Calculated properties

Q: What does DFT-PBE give for intermetallic IrCo2Al (P4/mmm, tetragonal)?
A: The electronic DOS in a window of about ±0.2 eV centered on the Fermi energy is 0.934 states/eV per atom, the Fermi-surface average of v_F is 2.821 10⁵ m/s, the spin polarization P close to the Fermi level is 1.71 %, the polycrystalline shear modulus in the Voigt-Reuss-Hill approximation is 89.86 GPa, the Hill-averaged Young's modulus is 234.4 GPa and the elastic tensor component C11 is 293.0 GPa.

Task: estimate the DFT-PBEsol result for CeFeCoGe2 (cerium iron cobalt germanide) (I-4m2, tetragonal).
Answer: electronic DOS in a window of about ±0.2 eV centered on the Fermi energy 1.084 states/eV per atom

Task: estimate the optB88-vdW result for Al3P2As (P-3m1).
Answer: electronic DOS in a window of about ±0.2 eV centered on the Fermi energy 0.292 states/eV per atom

Task: estimate the DFT-PBE result for intermetallic Cu3Pt (Imm2, orthorhombic) (lattice fixed to that of Ru3Pt).
Answer: electronic DOS in a window of about ±0.2 eV centered on the Fermi energy 0.441 states/eV per atom and Fermi-surface average of v_F 6.274 10⁵ m/s

Task: estimate the optB88-vdW result for intermetallic Mn2Fe2Co (Cm, monoclinic).
Answer: electronic DOS in a window of about ±0.2 eV centered on the Fermi energy 1.525 states/eV per atom, spin polarization P close to the Fermi level -10.10 % and largest local magnetic moment (spin contribution) 0.927 Bohr magnetons

Q: What does rev-vdW-DF2 give for TaReS2Se2 (P3m1)?
A: The electronic DOS in a window of about ±0.2 eV centered on the Fermi energy is 0.762 states/eV per atom.

Task: estimate the DFT-r2SCAN result for cubic potassium hexabromoosmate.
Answer: electronic DOS in a window of about ±0.2 eV centered on the Fermi energy 0.532 states/eV per atom, spin polarization P close to the Fermi level -100 % and largest local magnetic moment (spin contribution) 1.502 Bohr magnetons

Task: estimate the revPBE result for Ba2FeNbO6 (barium iron niobate) (P4/mmm, tetragonal) (ε_biax = +3% in the (001) plane).
Answer: electronic DOS in a window of about ±0.2 eV centered on the Fermi energy 0.202 states/eV per atom, spin polarization P close to the Fermi level -43.92 % and largest local magnetic moment (spin contribution) 3.757 Bohr magnetons

Q: What does WC give for RuCoSi4 (ruthenium cobalt silicide) (R-3m, rhombohedral)?
A: The electronic DOS in a window of about ±0.2 eV centered on the Fermi energy is 0.345 states/eV per atom.

Q: What does rVV10 give for Re1 S1 Te3 V1 (P3m1, trigonal) (under an applied pressure of 2 GPa)?
A: The electronic DOS in a window of about ±0.2 eV centered on the Fermi energy is 0.954 states/eV per atom.

Q: What does DFT (LDA) give for C1 Si1 Ta1 Ti1 (R3m, rhombohedral)?
A: The electronic DOS in a window of about ±0.2 eV centered on the Fermi energy is 0.593 states/eV per atom and the Fermi-surface average of v_F is 4.324 10⁵ m/s.

Task: estimate the DFT-PBE result for TiGa2AlP4 (titanium gallium aluminum phosphide) (Pm, monoclinic).
Answer: electronic DOS in a window of about ±0.2 eV centered on the Fermi energy 0.424 states/eV per atom, spin polarization P close to the Fermi level 40.37 % and largest local magnetic moment (spin contribution) 0.422 Bohr magnetons

Q: What does DFT-PBE give for As1 P1 Pb1 Ru1 (P3m1, trigonal)?
A: The electronic DOS in a window of about ±0.2 eV centered on the Fermi energy is 0.588 states/eV per atom and the Fermi-surface average of v_F is 4.942 10⁵ m/s.

Q: What does revPBE give for intermetallic RhCuAl3 (P-3m1, trigonal)?
A: The electronic DOS in a window of about ±0.2 eV centered on the Fermi energy is 0.266 states/eV per atom.

Q: What does LAK give for YPd2B2C (yttrium palladium borocarbide) (I4/mmm, tetragonal)?
A: The electronic DOS in a window of about ±0.2 eV centered on the Fermi energy is 0.422 states/eV per atom.

Q: What does DFT-PBE give for Ge2 Ir3 Ni1 Si2 (Pm, monoclinic)?
A: The electronic DOS in a window of about ±0.2 eV centered on the Fermi energy is 0.273 states/eV per atom.

Q: What does LAK give for B1 Bi1 In1 Pd6 (P-6, hexagonal)?
A: The electronic DOS in a window of about ±0.2 eV centered on the Fermi energy is 0.306 states/eV per atom.

Task: estimate the DFT-PBE result for B2 IrAl (Pm-3m) (remark: doubtful).
Answer: electronic DOS in a window of about ±0.2 eV centered on the Fermi energy 0.255 states/eV per atom

Q: What does WC give for a 2D slab of VS2 (vanadium disulfide) (lattice fixed to that of VSe2) (remark: doubtful)?
A: The electronic DOS in a window of about ±0.2 eV centered on the Fermi energy is 0.641 states/eV per atom and the largest local magnetic moment (spin contribution) is 0.439 Bohr magnetons.

Task: estimate the rSCAN result for Hf1 Pd2 Se2 Te4 (P3m1, trigonal) (ε_biax = -1.6% in the (0001) plane).
Answer: electronic DOS in a window of about ±0.2 eV centered on the Fermi energy 0.456 states/eV per atom

Q: What does AM05 give for SiC (silicon carbide) (Imm2, orthorhombic)?
A: The electronic DOS in a window of about ±0.2 eV centered on the Fermi energy is 0.126 states/eV per atom.

Task: estimate the SCAN result for Au1 I1 Te2 (Pmma, orthorhombic) (ε_biax = +2.4% in the (001) plane) (remark: doubtful).
Answer: electronic DOS in a window of about ±0.2 eV centered on the Fermi energy 0.094 states/eV per atom

Q: What does LDA (VWN) give for C15 CaPt2 (under an applied pressure of 1.5 GPa)?
A: The electronic DOS in a window of about ±0.2 eV centered on the Fermi energy is 0.710 states/eV per atom.

Q: What does DFT-PBEsol give for BeCo2Ge (beryllium cobalt germanide) (Fm-3m, cubic) (remark: doubtful)?
A: The electronic DOS in a window of about ±0.2 eV centered on the Fermi energy is 0.490 states/eV per atom.